DFT results

r2SCAN meta-GGA run on Ba8Si in I4/mmm (remark: metallic, and in good metals electrons carry most of the heat) finished: bulk modulus divided by modulus of rigidity = 2.02, longitudinal elastic wave velocity (vl) = 1.99 km/s, transverse speed of sound = 1.08 km/s, mean sound velocity vm = 1.21 km/s, ΘD = 93 K, minimum phonon thermal conductivity = 0.16 W/(m·K)
r2SCAN meta-GGA run on hexagonal Rb2TcH9 in P-62m, no. 189 finished: bulk modulus divided by modulus of rigidity = 2.36, longitudinal elastic wave velocity (vl) = 3.07 km/s, transverse speed of sound = 1.60 km/s, mean sound velocity vm = 1.79 km/s, ΘD = 223 K, minimum phonon thermal conductivity = 0.61 W/(m·K)